When rhombohedral HfSn2S3Se3 in R3, #146 is calculated with rVV10, the formation energy is -0.70 eV/atom.

We ran DFT-PBEsol on Sr2Si2S5O in I4/mmm and found that its formation energy is -1.26 eV/atom.

We ran r2SCAN+D3(BJ)-ATM on In6GaN7 in R-3 and found that its formation energy is 0.01 eV/atom.

We ran DFT-PBEsol on rhombohedral Na5LiO6 in R32, #155 and found that its formation energy is -1.04 eV/atom.

When trigonal RuRhCoAl in P3m1, #156 is calculated with DFT-r2SCAN, the formation energy is -0.23 eV/atom.

When cubic WRuGe2 in Fm-3m, #225 is calculated with DFT-HSE06 (remark: doubtful: it includes the strain energy of another functional's geometry), the formation energy is 0.22 eV/atom.

When monoclinic K2Na2PdPtAs4 in C2/m, #12 is calculated with r2SCAN+rVV10 (remark: doubtful: it includes the strain energy of another functional's geometry), the formation energy is -0.59 eV/atom.

We ran r2SCAN+rVV10 on tetragonal Sc6GaN7 in I4/mmm, #139 and found that its formation energy is -1.96 eV/atom.

We ran DFT-PBEsol on trigonal Zr8NO2 in P-3m1, #164 and found that its formation energy is -1.34 eV/atom.

We ran DFT-PBEsol on stannite Cu2HgSnS4 and found that its formation energy is -0.35 eV/atom.

When Mg4La2PtCu in Amm2 is calculated with DFT-PBEsol, the formation energy is -0.42 eV/atom.

When a sheet of HfVS2Te2 in P2/m (1 layer) is calculated with PET-OMat-S (machine-learned potential) (remark: doubtful: it includes the strain energy of another functional's geometry), the formation energy is -0.83 eV/atom.

When tetragonal zirconium orthogermanate (ZrGeO4) in I4_1/a, #88 is calculated with DFT-PBEsol, the formation energy is -2.69 eV/atom.

We ran SevenNet-l3i5 (machine-learned potential) on monoclinic lanthanum orthotantalate and found that its formation energy is -3.25 eV/atom.

When orthorhombic TaVB3 in Cmcm, #63 is calculated with OFR2 (remark: doubtful: it includes the strain energy of another functional's geometry), the formation energy is -0.76 eV/atom.

We ran r2SCAN+SOC on monoclinic Y2IrSi2 in C2/m, #12 (remark: doubtful: it includes the strain energy of another functional's geometry) and found that its formation energy is -1.05 eV/atom.

We ran DFT-r2SCAN on tetragonal YbNi4As2 in P4_2/mnm, #136 and found that its formation energy is -0.61 eV/atom.

We ran DFT-r2SCAN on monoclinic Pb4Sn4Se2Te3S3 in Pm, #6 (remark: doubtful: it includes the strain energy of another functional's geometry) and found that its formation energy is -0.43 eV/atom.

We ran DFT-HSE06 on rhombohedral Cd3Zn2Se2Te3 in R3m, #160 and found that its formation energy is -0.67 eV/atom.

We ran PET-OMAD-S (machine-learned potential) on monoclinic ordered Y2Si1.5Ge1.5 in Cm, #8 and found that its formation energy is -0.81 eV/atom.

When rhombohedral B2NP in R3m, #160 is calculated with DFT-PBEsol, the formation energy is -0.40 eV/atom.

When tetragonal TiIrCoGe in I-4m2, #119 is calculated with DFT (LDA) (remark: doubtful: it includes the strain energy of another functional's geometry), the formation energy is -0.62 eV/atom.

In experiments on AgInSe2 (I-42d), the formation enthalpy is -241.8 kJ/mol. We ran DFT (LDA) on tetragonal AISe (remark: doubtful: it includes the strain energy of another functional's geometry) and found that its formation energy is -0.34 eV/atom.

When orthorhombic In2Ga2AsSb3 in Amm2, #38 is calculated with SCAN+rVV10, the formation energy is -0.15 eV/atom.